DFT results

Formula, Space group, System, Method, Remark, Result
the gas-phase dissociative ionization e⁻ + n-C3F7OCH3 → C2F5 + CH3OCF2⁺ + 2 e⁻, -, parent molecule: heptafluoropropyl methyl ether, B2GP-PLYP-D3(BJ)//ωB97X-D3(BJ), this method's mean absolute error is over its lab check's limit, thermochemical threshold energy at 0 K 10.99 eV
"SiH2(NHtBu)2 adsorbed on hydroxylated anatase TiO2(001), with 4.7 terminal OH per nm²", -, "coverage 0.39 per nm², intact", r2SCAN+rVV10, "the real surface's reconstruction is left out; at best metastable, as a reacted form is lower in r2SCAN+rVV10", deformation energy of the surface 0.97 eV; deformation energy of the adsorbate 0.55 eV; interaction energy of the deformed adsorbate and surface -2.66 eV; nonlocal dispersion term of the adsorption energy -0.83 eV
NiF₂ surface with (110) orientation, -, "reaction Ni* + 2 F* + Hhfac(g) → Ni vacancy + NiF(hfac)(g) + HF(g) at a top Ni atom (originally bonded to 5 F), 1.20 nm² cell", ωB97M-V//r2SCAN+rVV10, r2SCAN+rVV10 missed its lab check on which materials etch, overall reaction energy per atom removed 4.85 eV
Li5Tl2, R-3m, r2SCAN structure, r2SCAN + Boltzmann transport with a constant mean free path, this method missed its lab check, apparent carrier density from the size of the mean Hall coefficient at 295 K 5.87 ×10²² cm⁻³; Hall mobility at 295 K per nm of mean free path 0.837 cm²/(V s)
monoclinic HfO2, P21/c, "Os on Hf's site, net spin 2 μB at charge 0 and 1 μB at charge -1", HSE06, such values missed their lab check, "relaxation energy (charge 0, from the geometry of charge -1) 0.85 eV; Huang Rhys factor (charge 0, from the geometry of charge -1) 16; effective phonon energy (charge 0, along the 0/-1 configuration coordinate) 46 meV; relaxation energy (charge -1, from the geometry of charge 0) 0.84 eV; Huang Rhys factor (charge -1, from the geometry of charge 0) 16; effective phonon energy (charge -1, along the 0/-1 configuration coordinate) 45 meV"
reaction Ti(N(CH3)2)2Cl2(g) + 4 SiHCl3(g) → TiSi2(s) + 2 SiCl4(g) + 2 CH3NCH2(g) + 6 HCl(g), -, -, optB88-vdW//rev-vdW-DF2, "this method missed its lab check, putting depositions too far uphill", electronic reaction energy 8.14 eV; reaction free energy with each gas at 1 bar (200 °C) 4.74 eV; reaction free energy with each gas at 1 bar (300 °C) 4.12 eV; reaction free energy with each gas at 1 bar (400 °C) 3.50 eV
amorphous In-Ga-Zn-O (In:Ga:Zn = 2:1:1), -, "Zn atom (bonded to 5 O; 3.73 Å from the defect) at an O vacancy (charge +2; the missing O was bonded to 2 Ga and 1 Zn; nearest metals Zn at 2.0 Å, Ga at 2.2 Å, Ga at 2.3 Å, Ga at 2.5 Å and Ga at 3.3 Å)", HSE06 on r2SCAN geometries, such values missed their lab check; a learned potential made the glass, quadrupole coupling C_Q of ⁶⁷Zn -22.1 MHz
gaseous GaH2(NHMe)⁺, -, "doublet, cation of: dihydrido(methylamido)gallium", ωB97X-D3(BJ), -, Ga-H distance (center to ligand) 1.534 Å; Ga-N distance 2.029 Å; H-Ga-H angle 146 degrees; smallest H-Ga-N angle 106 degrees; largest H-Ga-N angle 108 degrees
N-doped diamond (Fd-3m) with [N] = 2.8×10²¹ cm⁻³ (1.56 at.% on C sites), -, "periodic array of neutral dopants, at the undoped r2SCAN lattice, site symmetry 3m, no spin-orbit coupling", HSE06 on r2SCAN geometries, not checked against measurements, shift of the valence band edge on doping (aligned at the host's cores) -0.034 eV; spectral weight kept by the valence band edge 96 %; share of the valence band edge on N 3.6 %; spin splitting of the valence band edge (minority minus majority) 0.048 eV; shift of the conduction band edge on doping (aligned at the host's cores) -0.099 eV; spectral weight kept by the conduction band edge 78 %
α-quartz SiO₂, P3₂21, "interstitial N (Nᵢ), charge -1, C1 symmetry, local vibrational mode: the only one, mainly a stretch of O-N, in a phonon gap", RPBE at r2SCAN's lattice, "its lab check passed, but had no case like this", harmonic wavenumber 959 cm-1
oxygen vacancy in 2:3:1 amorphous In-Ga-Zn oxide (In:Ga:Zn cation ratio), -, mean over sites, HISS, "a learned potential made the glass; not checked against measurements; some of its traps are shallow in r2SCAN, and may ionise in a larger cell", "transition level below conduction band (+2/0) 0.28 eV; transition level below conduction band (+2/0, after any downhill hop at each charge) 0.13 eV; transition level below conduction band (+2/0, with both charges kept at one site) 0.40 eV"
monoclinic Ga1 In1 O4 Zn1, P2/m, "substitutional Al impurity at the Zn site complexed with an O vacancy defect (AlZn–VO), with its cations ordered, on the O site with 3 In + 1 Zn neighbours at a mean 2.12 Å, net spin 1 μB at charge +2 and 0 μB at charge +1, in a metastable form at charge +1", DD-r2SCAN, one charge is never the lowest (negative U); the pair isn't bound at some charges, transition level above valence band (+2/+1) 3.12 eV; transition level below conduction band (+2/+1) 0.96 eV